Al4BaO7 (space group Pmn21), Tm on the Ba site (Tm_Ba) / r2SCAN with HSE06 band edges (remark: further charges may be stable) / number of unpaired electrons outside 4f shells in charge state +1: 0.00 / number of unpaired electrons outside 4f shells in charge state 0: 1
GeO8Ti3 (space group C222), Sm on the Ti site (Sm_Ti), on the crystallographic 4k site with (x, y, z) = (0.25, 0.25, 0.75) / r2SCAN with HSE06 band edges / number of unpaired electrons outside 4f shells in charge state 0: 1 / number of unpaired electrons outside 4f shells in charge state -1: 0.00
Rb3Pr3P4S16 (space group P-1), Mg on Pr's site, site 2i at 0.25 0.47 1.0 / r2SCAN+rVV10 with HSE06 band edges (remark: further charges may be stable) / number of unpaired electrons outside 4f shells in charge state 0: 1 / number of unpaired electrons outside 4f shells in charge state -1: 0.00
B-type dysprosium(III) oxide, Zr on the Dy site (Zr_Dy), Wyckoff position 4i (0.47, 0, 0.19) / r2SCAN with HSE06 band edges (remark: further charges may be stable) / number of unpaired electrons outside 4f shells in charge state +1: 0.00 / number of unpaired electrons outside 4f shells in charge state 0: 1
AsCaCu (space group P63/mmc), Tb on the Ca site (Tb_Ca) / r2SCAN with HSE06 band edges / number of unpaired electrons outside 4f shells in charge state +1: 0.00 / number of unpaired electrons outside 4f shells in charge state 0: 1
paratellurite (tellurium(IV) oxide), Ho on the Te site (Ho_Te) / r2SCAN with HSE06 band edges / number of unpaired electrons outside 4f shells in charge state +2: 1 / number of unpaired electrons outside 4f shells in charge state +1: 0.00 / number of unpaired electrons outside 4f shells in charge state -1: 0.00
zinc rhodate (space group Fd-3m), Gd on the Zn site (Gd_Zn) / r2SCAN with HSE06 band edges (remark: further charges may be stable) / number of unpaired electrons outside 4f shells in charge state +1: 0.00 / number of unpaired electrons outside 4f shells in charge state 0: 1
CsSe3TbZn (space group Cmcm), Tb on the Cs site (Tb_Cs) / r2SCAN+rVV10 with HSE06 band edges (remark: further charges may be stable) / number of unpaired electrons outside 4f shells in charge state +2: 0.00 / number of unpaired electrons outside 4f shells in charge state 0: 0.00 / number of unpaired electrons outside 4f shells in charge state -1: 1